Computed values

LaInH6 [R-3] by r2SCANh => net spin moment 0.00 μB/atom